First-principles data

Crystal & Symmetry & Method & Remark & Mixing energy relative to Ag$_{9}$Cu and Au$_{9}$Cu in the P2/m structure [meV/atom] \\
\hline
CuAu$_{5}$Ag$_{4}$ & P2/m & r2SCAN meta-GGA & doubtful: the cell and its end members may not have kept one structure & -75.55 \\